Calculated properties

bilayer of SnSSe (Se-Sn-S from the bottom) on SnSe$_2$ in AbC BaC stacking, stacking listed bottom to top, anions in uppercase, layers strained to a common in-plane lattice constant
functional: HSE06-D3(BJ) on r2SCAN+rVV10 geometries
remark: not checked against measurements
electrostatic potential step Δφ across the slab (vacuum above minus below): -323.9 mV

Ni$_2$Si (space group Pnma), interstitial nickel (Ni$_\text{i}$)
functional: RPBE + transition-state theory with r2SCAN vibrations
remark: the same calculation in r2SCAN missed its lab check on diffusion in compounds
base-10 logarithm of the b-axis defect diffusivity in cm²/s at 300 °C: -4.4

reaction [WO$_2$(C$_3$H$_2$O$_4$)(OH)(H$_2$O)]⁻ + C$_3$H$_4$O$_4$ ⇌ [WO$_2$(C$_3$H$_3$O$_4$)$_2$(OH)]⁻ + H$_2$O in aqueous solution, ligand, in any protonation state: malonate
functional: r2SCAN-D4/SMD//B3LYP-D4 with 12 explicit outer waters
remark: not checked against measurements, and ωB97M-V/SMD's mean absolute error on binding constants is 2.5 log units
log_10 K (25 °C): -4.7

a bilayer of SnSSe (S-Sn-Se from the bottom) on SnSSe (Se-Sn-S from the bottom) in AcB AcB stacking, sites lettered from the bottom, anions in capitals
functional: r2SCAN+rVV10
remark: not checked against measurements
ΔE relative to AcB CbA stacking: -13.11 meV per unit cell
vertical separation between the closest atomic planes of neighboring layers: 2.977 Å
interlayer shear mode of rigid layers: 18.8 cm^-1
interlayer breathing mode frequency in the rigid-layer approximation: 28.2 cm^-1

otherwise bare Si$_{0.5}$Ge$_{0.5}$(001)-2×1 surface, biaxially strained by −2.0% to match the in-plane lattice of Si, reaction PHC(CH3)3* → PC(CH3)3* + H* (decomposition of an adsorbed fragment; the group's H moves to a surface Ge atom that is three or more bonds from its site, and its P atom bonds to a surface Si atom that is two bonds from its site) at the two atoms of one dimer (Si-PHC(CH3)3 and Si-H), in-plane supercell area 2.36 nm²
functional: r2SCAN+rVV10
remark: one random arrangement of the alloy
d(H-Ge) of the new bond, product: 1.54 Å
d(P-Si) of the new bond, product: 2.38 Å

B4 ZnO, iridium substituting for zinc (IrZn), charge 0, spin 3/2, about C3v symmetry, nucleus: Ir with 4 O at 2.13 to 2.15 Å, part of the defect and with the most spin
functional: PBEsol on HSE06 geometries
remark: transition-metal guests' couplings missed their lab check; much of the isotropic part may be the PAW potential's error; the PAW potential made test molecules' isotropic parts too large; the orbital term is left out, and may be large; the isotropic part lacks core polarization
isotropic hyperfine constant a$_{iso}$ of iridium-193: -43.8 MHz

Mo (space group Im-3m), Rh_Mo at a ⟨100⟩-type edge dislocation, slip vector ⟨100⟩ on (011), line sense along ⟨011⟩, one defect per 8.9 Å of dislocation length
functional: DFT-PBEsol
remark: the same calculation in r2SCAN missed its lab check in other metals
binding energy to the dislocation (positive = attractive): 1.43 eV

BN (space group F-43m), Cu on B's site, charge +1, spin 3/2, about Td symmetry, nucleus: B with 4 N at 1.55 to 1.56 Å, 5.13 Å from the atom with the most spin, mean of 12 alike
functional: DFT-HSE06
¹¹B quadrupolar coupling constant C$_Q$: -0.08 MHz
Voronoi atomic spin population ρ: 0.003 electrons
net p-electron spin within the atom's projector augmented-wave sphere: 0.002 electrons

atomic carbon overlayer on the iridium (100) surface, slab cell with a surface area of 1.19 nm²
functional: rev-vdW-DF2
remark: the surface itself rearranges; a forced packing, past saturation
work function Φ at 15.9 nm⁻²: 5.61 eV
Bader net charge per adsorbed species (mean) at 15.9/nm²: -0.48 e

clean MgO(100) after replacing O with 2 F at 5.7 nm⁻², recoil ejection of MgF from the surface, Mg at z$_{top}$ − 0.16 Å (z$_{top}$ = highest atom), MgF kicked as one unit along the outward normal with its shared ligands, bonded to the surface via 1 Mg-O, 3 Mg-F and 2 F-Mg, A = 1.41 nm², T = 0 K, 16.85 eV recoil, single trajectory
functional: r2SCAN molecular dynamics
E$_{kin}$,⊥(MgF) at t = 50.87 fs: 5.80 eV
E$_{kin}$,⊥(MgF) at t = 61.46 fs: 4.48 eV
E$_{kin}$,⊥(MgF) at t = 73.65 fs: 3.21 eV
E$_{kin}$,⊥(MgF) at t = 89.45 fs: 2.00 eV
E$_{kin}$,⊥(MgF) at t = 108.72 fs: 1.20 eV
E$_{kin}$,⊥(MgF) at t = 131.62 fs: 0.85 eV

ordered Mg$_{0.5}$Zn$_{0.5}$O (space group Pmc2$_1$), tantalum in an interstitial position (Ta$_\text{i}$), ordered alloy
functional: DFT-r2SCAN
remark: this charge state isn't settled
QTAIM charge of the Ta atom with the defect in the +5 charge state: 2.99 e
QTAIM charge of the Ta atom with the defect in the +3 charge state: 2.57 e
QTAIM charge of the Ta atom with the defect in the +1 charge state: 2.35 e

wurtzite GaN (space group P63mc), Ge on Ga's site next to Mn on Ga's site, in its lowest form at each charge
functional: DFT-r2SCAN
remark: not checked against measurements
relaxation volume of the defect with charge 0: 2.7 Å³
strain derivative of the formation energy in charge state 0 under tensile biaxial strain in the (001) plane: -56 meV/%
lowest slope of formation energy vs. tensile strain among defect orientations, uniaxial stress along [100], charge 0: -27 meV/%
strain sensitivity of the defect formation energy under [100] uniaxial tensile stress, signed maximum over orientations (q = 0): -15 meV/%